Pt$_{8}$In in I4/mmm, (211)-oriented surface by r2SCAN -> workfunction 5.0 eV
Cu2AlBS4 in I-4 by r²SCAN+rVV10 -> magnetic moment 0.0 μB per atom